crystal & system & theory & remark & NQCC C_Q for ¹⁷O [MHz] \\
\hline
amorphous phase of In-Ga-Zn-O with 4:1:1 cation stoichiometry & O atom (bonded to 4 In at 2.13 to 2.29 Å) (the lower in coupling of 2 such), quenched sample no. 4, free of defects & LAK on r²SCAN geometries & such values missed their lab check; a learned potential made the glass & -2.00 \\